{"compound": "adsorbed Rh monomer on the half-monolayer (2×1) phase of O on W(110) (O in threefold hollow sites)", "method": "r2SCAN+rVV10", "shortest adatom–W bond length at the saddle point of the hop with the lowest activation energy [Å]": 2.31, "adatom height at the transition state of the easiest hop, relative to the clean surface's outermost atom [Å]": 0.81, "Bader charge at the saddle point of the lowest-barrier hop [e]": -0.29, "adatom local spin magnetic moment, magnitude, by Hirshfeld analysis at the saddle of the minimum-barrier hop [μB]": 0.00}
{"compound": "F-substituted β-Ga2O3(010) (rearranged, initially clean, 7.3 O replaced per nm², 2 F per replaced O)", "system": "reaction O(surface) + F2(g) → 2 F(surface) + 1/2 O2(g), 1.37 nm² cell", "method": "r2SCAN+rVV10", "remark": "not checked against measurements; a rebuilt layer, which a real surface needn't reach", "average reaction energy from zero to this coverage [eV]": -5.16}
{"compound": "gaseous TaF2", "system": "name: tantalum difluoride", "method": "r2SCAN-D4//ωB97X-D3(BJ)", "remark": "not checked against measurements; a ground state's spin is unsure", "ionisation energy (vertical) [eV]": 8.54, "adiabatic ionization potential [eV]": 8.02, "VEA [eV]": 1.09, "adiabatic electron affinity E_ea [eV]": 1.07, "anion vertical electron detachment energy (VEDE) [eV]": 1.14}
{"compound": "the gas-phase dissociative ionization e⁻ + MoF5Cl → MoF4Cl⁺ + F + 2 e⁻", "method": "B2GP-PLYP-D3(BJ)//ωB97X-D3(BJ)", "remark": "not checked against measurements", "thermodynamic threshold (T = 0 K) [eV]": 13.11}
{"compound": "In-Ga-Zn oxide (amorphous, 2:3:1 metal atomic ratio)", "system": "O atom (bonded to 2 In and 1 Ga; 2.82 Å from the defect) at an O vacancy (charge 0; the missing O was bonded to 1 In and 2 Ga; nearest metals Ga at 1.4 Å, Ga at 1.7 Å, In at 2.3 Å, Ga at 3.5 Å and Zn at 3.6 Å)", "method": "r²SCAN", "remark": "not checked against measurements; a learned potential made the glass; with the core hole its sign may differ", "initial-state chemical shift of the O 1s binding energy from its mean in the defect-free film [eV]": 0.25, "O 1s binding energy shift without final-state effects, relative to the same atom in the absence of the defect [eV]": 0.28}
{"compound": "In-Ga-Zn oxide (amorphous, 5:1:6 metal atomic ratio)", "system": "O atom (neighbours Zn at 2.05 Å (which has 4 O), In at 2.08 Å (5 O), In at 2.17 Å (6 O), In at 2.18 Å (6 O)), defect-free, quenched sample 1, 1 eV broadening, energy scale calibrated to ZnO's measured peak", "method": "LAK with a full core hole on r2SCAN geometries", "remark": "such values missed their lab check; a learned potential made the glass", "O K-edge absorption onset at a cross section of 0.25 Mb [eV]": 531.65, "intensity-weighted mean energy of the O K-edge absorption (528–548 eV) [eV]": 538.33, "energy of the 1st of 2 peaks in the oxygen K-edge X-ray absorption spectrum [eV]": 534.3, "position of the 2nd of 2 oxygen K-edge absorption peaks [eV]": 537.4}
{"compound": "diamond cubic silicon", "space_group": "Fd-3m", "system": "nitrogen substitutional complexed with the oxygen interstitial, charge 0, spin 1/2, about C1 symmetry, nucleus: Si with 4 Si at 2.35 to 2.36 Å, 3.74 Å from the atom with the most spin", "method": "HSE06", "remark": "the isotropic part lacks core polarization", "²⁹Si HFC A_xx (principal value of smallest magnitude) [MHz]": -29.3, "intermediate-magnitude principal value of the ²⁹Si hyperfine tensor [MHz]": -30.8, "silicon-29 hyperfine interaction along the principal axis of strongest coupling [MHz]": -42.3}
{"compound": "an isolated pair of neutral In and Sb atoms", "system": "lowest electronic state found, relative to the separate atoms", "method": "scalar-relativistic PBE0", "remark": "not checked against measurements", "potential energy of interaction with the atoms 0.8 Å apart [eV]": 707.9, "potential energy of interaction with the atoms 0.9 Å apart [eV]": 452.7, "potential energy of interaction with the atoms 1 Å apart [eV]": 287.9, "potential energy of interaction with the atoms 1.1 Å apart [eV]": 182.6, "potential energy of interaction with the atoms 1.2 Å apart [eV]": 116.5, "potential energy of interaction with the atoms 1.3 Å apart [eV]": 75.01}